formula  space group  case  functional  remark  result
gas-phase dissociative electron attachment e⁻ + AsCl2(hmds) → AsCl(hmds) + Cl⁻  -  hmds: bis(trimethylsilyl)amido  ωB97M-V//ωB97X-D3(BJ)  not checked against measurements  thermochemical reaction threshold ΔE(0 K) -0.36 eV
unpassivated MgO(100) surface  -  ligand transfer O* + POCl3 → O-POCl2* + Cl*, which hands Cl to a top Mg atom (originally bonded to 5 O), simulation cell with a 1.41 nm² cross-section parallel to the surface  rev-vdW-DF2//r²SCAN+rVV10  not checked against measurements; a surface atom is also pulled from its site  adsorption energy of the unreacted molecule (negative = exothermic) -1.04 eV
amorphous Ga-Zn oxide (Ga:Zn = 1:5)  -  O atom (bonded to 1 Ga and 3 Zn; 3.74 Å from the defect) at an O vacancy (charge 0; the missing O was bonded to 2 Ga and 1 Zn; nearest metals Ga at 1.5 Å, Ga at 1.5 Å, Zn at 2.1 Å, Zn at 3.0 Å and Zn at 3.4 Å)  LAK on r²SCAN geometries  such values missed their lab check; a learned potential made the glass; the sign means little, as η is near 1  ¹⁷O C_Q -2.17 MHz
α-cristobalite SiO2(101) slab with 4.9 single Si–OH groups per square nanometer of surface  -  reaction O-SiH(NMe2)2* + OH → O-SiH(NMe2)(OH)* + NMe2 (ligand's substitution by a radical; following O-H* + SiH(NMe2)3 → O-SiH(NMe2)2* + HNMe2; the grafted Si is bonded to one O of the surface), calculated in a cell of 1.63 square nanometers  r²SCAN+rVV10  charges from the smooth valence density  net Bader charge of the reacting Si at the TS 3.03 e; net Bader charge of the reacting N at the TS -0.94 e; net Bader charge of the reacting O at the TS -1.45 e
amorphous In2O3 network  -  one He atom  r²SCAN+rVV10  not checked against measurements; a learned potential made the glass  binding energy at the deepest site in the host (free gas as zero, negative if bound, median across 5 cells) 0.45 eV; E_sol + ΔZPE (lowest-energy site, free-gas reference, negative if bound, median of 5 cells) 0.51 eV
amorphous In-Ga-Zn oxide (In:Ga:Zn = 5:1:3)  -  In atom (bonded to 5 O and 1 H; to 6 O without the defect; 1.89 Å from the defect) at interstitial H (charge -1; as H on metal; nearest metals Zn at 1.7 Å, In at 1.9 Å, Zn at 2.5 Å, Ga at 2.9 Å and In at 3.2 Å)  LAK on r²SCAN geometries  such values missed their lab check, which had only other elements; a learned potential made the glass; usually not the lowest form at this charge  quadrupole coupling constant C_Q of ¹¹⁵In -204 MHz
monoclinic HfO2  P21/c  C on O's site next to interstitial Li, charge +1, on the O site with 4 Hf at 2.14 to 2.25 Å  r2SCAN meta-GGA  such values missed their lab check, which had only other elements; the frozen core may make Hf's shifts 10 to 20% too large  initial-state ΔBE(Hf 4f) vs. defect-free crystal (single atom at r = 3.9 Å from defect center) 0.60 eV
MgZnO2  Pmc21  K on Zn's site, an ordered alloy  DD-RSH-CAM  the host's gap may be too wide; this method missed its lab check  (0/+) defect level above the top of the valence band 2.01 eV; donor ionization energy (0/+) 3.72 eV; acceptor ionization energy (−/0) 2.53 eV; (−/0) defect level below the bottom of the conduction band 3.20 eV
Mo(110) (clean surface)  -  ordered monolayer of the alcohol C4H10O (R-OH → RO* + ½ H2, R = butyl), coverage 3.58 molecules nm⁻², 1 per surface cell  BEEF-vdW on rev-vdW-DF2 geometries  this kind of calculation missed its lab check; such changes were mostly too negative  overlayer-induced change in work function ΔW -1.58 eV
Ru  Fm-3m, cubic  sheared along [11-2] on (111), cell otherwise free to relax  r2SCAN meta-GGA  past the first instability in r2SCAN  shortest interatomic distance d(Ru–Ru) at the highest stress for pairs that were neighbours before straining 2.62 Å; length of the longest original Ru–Ru bond at the stress maximum 2.97 Å
bare Al(111)  -  surface Al atom (bonded to 9 Al, and to Co of the adsorbate; 0.1 Å above the adsorbate-free surface's top heavy atom) beside the adsorbed product of the step Co(C5H5)(CO)* → Co(C5H5)* + CO* (earlier: CoCp(CO)2 dissociates at its bond to CO), coverage 0.91 per nm²  r²SCAN on r²SCAN+rVV10 geometries  the product may have lower forms  ground-state q_Bader(Al) 0.66 e; q_Bader(Al) with the core hole (hole charge included) -0.86 e
InGaZnO4 (indium gallium zinc oxide)  P2/m, monoclinic  Sn–vacancy complex (Sn_Ga–V_Zn), ordered cations, spin moment of 1 μB in the 0 charge state and 0 μB in the -1 charge state  HSE06 + one-dimensional multiphonon theory  one charge is never the lowest (negative U); the carrier changes its orbital on the way; from an extrapolated curve; near or past the s-wave limit, so it only shows fast capture; such values missed their lab check badly, and real capture can be far faster  hole capture cross section by direct multiphonon emission at 300 K for the defect in charge state -1 6.7e-13 cm²; hole capture cross section by direct multiphonon emission at 150 K for the defect in charge state -1 1.5e-12 cm²; hole capture cross section by direct multiphonon emission at 450 K for the defect in charge state -1 3.9e-13 cm²; nonradiative hole capture coefficient at 300 K, direct multiphonon emission, for a centre initially in charge state -1 5.4e-06 cm³/s; Ea of the hole-capture cross-section σp(T) around 300 K (initial charge state q = -1) -0.03 eV